Simulation summary

[r2SCAN+rVV10 shifted to the HSE06 gap] Hg4MnTe5 in I-4: long-wavelength refractive index = 3.30, ε_inf = 10.9, refractive index n (λ = 589 nm) = 3.83, zero-frequency electronic birefringence Δn(0) = 0.005, Δn(589 nm) = 0.004, energy at which direct absorption first reaches 1 per micrometre = 0.72 eV
[DFT-r2SCAN] MnAgAuZn in F-43m: manganese site moment = 4.18 Bohr magnetons, gold site moment = 0.05 Bohr magnetons, zinc site moment = -0.04 Bohr magnetons